DFT results

rev-vdW-DF2 run on atomic H adsorbed on Ir(111) precovered with 1.9 acac per nm², 1.61 nm² cell, acac: acetylacetonate finished: closest H(ads)–Ir(surf) contact = 1.60 Å